Calculated properties

rhombohedral ThOHCl (space group R-3m) | HISS | calculated bandgap energy 6.02 eV
cubic HfCoNiGa (space group F-43m) | r2SCAN+rVV10 | net magnetic moment μ 0.49 μB per atom
SrScIn (space group P4/nmm), (100) surface, 7.4 Å film | rMS-RPBEl | calculated bandgap energy 0.00 eV
Rh6CuAl5 (space group Cmmm) | PBEsol (remark: without LO-TO splitting) | highest optical phonon frequency at Γ 397 cm-1